DFT results

A free-standing (111) slab, 2.27 nm thick, of cubic Cu (Fm-3m) (11 atomic layers, 300 K, current along [1-21]) was studied in DFT-r2SCAN (remark: not checked against measurements), where its ballistic conductance normalised to width equals 32.2 G₀/nm, its ballistic conductance per unit cross-sectional area equals 1.10 ×10¹⁵ S/m², its ballistic conductance per unit area relative to bulk equals 0.975 and its σ/σ_bulk (same constant τ) equals 0.945.

Within PBEsol on rescaled r2SCAN geometries, a free-standing (100) slab, 1.91 nm thick, of cubic TiN (Fm-3m) (9 atomic layers, 300 K, current along [001]) (remark: not checked against measurements) is found to have a ballistic conductance normalised to width of 27.0 G₀/nm, a ballistic conductance per unit cross-sectional area of 1.11 ×10¹⁵ S/m², a ballistic conductance per unit area relative to bulk of 0.975 and a σ/σ_bulk (same constant τ) of 0.914.

A free-standing (111) slab, 1.22 nm thick, of cubic CoAl (Pm-3m) (15 atomic layers, both faces Al-terminated, 300 K, current along [1-21]) was studied in DFT-PBEsol (remark: not checked against measurements), where its ballistic conductance normalised to width equals 8.19 G₀/nm, its ballistic conductance per unit cross-sectional area equals 0.519 ×10¹⁵ S/m², its ballistic conductance per unit area relative to bulk equals 1.16 and its σ/σ_bulk (same constant τ) equals 0.967.

Within PBEsol on rescaled r2SCAN geometries, a free-standing (001) slab, 1.71 nm thick, of tetragonal TaP (I41md) (12 atomic layers, unlike faces with the top one Ta-terminated, 300 K, current along the less conductive in-plane <100> axis) (remark: not checked against measurements; functionals differ widely on its moments) is found to have a ballistic-limit G/W (chemical potential shift Δμ = -0.2 eV) of 10.3 G₀/nm, a ballistic-limit G/W (chemical potential shift Δμ = -0.1 eV) of 9.96 G₀/nm, a ballistic-limit G/W (chemical potential shift Δμ = +0.1 eV) of 7.18 G₀/nm and a ballistic-limit G/W (chemical potential shift Δμ = +0.2 eV) of 5.83 G₀/nm.

A free-standing 0.4 nm thick (110) film of Rh (Fm-3m) (3 atomic layers, 300 K, current along [1-10]) was studied in DFT-r2SCAN (remark: not checked against measurements; magnetic here, unlike the bulk, perhaps spuriously; functionals differ widely on its moments), where its ballistic-limit G/W (chemical potential shift Δμ = -0.2 eV) equals 9.41 G₀/nm, its ballistic-limit G/W (chemical potential shift Δμ = -0.1 eV) equals 10.0 G₀/nm, its ballistic-limit G/W (chemical potential shift Δμ = +0.1 eV) equals 9.44 G₀/nm and its ballistic-limit G/W (chemical potential shift Δμ = +0.2 eV) equals 9.49 G₀/nm.

Within RPBE on rescaled r2SCAN geometries, a free-standing (100) slab, 0.77 nm thick, of cubic Ir (Fm-3m) (4 atomic layers, with 6.7 F atoms/nm² adsorbed in an ordered layer on the top face, 300 K, current along [001]) (remark: not checked against measurements) is found to have a ballistic-limit G/W (chemical potential shift Δμ = -0.2 eV) of 15.3 G₀/nm, a ballistic-limit G/W (chemical potential shift Δμ = -0.1 eV) of 15.2 G₀/nm, a ballistic-limit G/W (chemical potential shift Δμ = +0.1 eV) of 14.5 G₀/nm and a ballistic-limit G/W (chemical potential shift Δμ = +0.2 eV) of 13.3 G₀/nm.

A free-standing (010) slab, 3 nm thick, of orthorhombic NiSi (Pnma) (18 atomic layers, 300 K, current along [001]) was studied in RPBE on rescaled r2SCAN geometries (remark: not checked against measurements), where its ballistic conductance normalised to width equals 15.5 G₀/nm, its ballistic conductance per unit cross-sectional area equals 0.394 ×10¹⁵ S/m², its ballistic conductance per unit area relative to bulk equals 0.804 and its σ/σ_bulk (same constant τ) equals 0.556.

Within DFT-r2SCAN, a free-standing (111) slab, 0.62 nm thick, of cubic NiSi2 (Fm-3m) (6 atomic layers, both faces Si-terminated and cut 0.78 Å above the next Ni layer, with 8 O atoms/nm² adsorbed in an ordered layer on the top face, 300 K, current along [1-21]) (remark: not checked against measurements) is found to have a ballistic-limit G/W (chemical potential shift Δμ = -0.2 eV) of 2.39 G₀/nm, a ballistic-limit G/W (chemical potential shift Δμ = -0.1 eV) of 2.59 G₀/nm, a ballistic-limit G/W (chemical potential shift Δμ = +0.1 eV) of 3.51 G₀/nm and a ballistic-limit G/W (chemical potential shift Δμ = +0.2 eV) of 3.86 G₀/nm.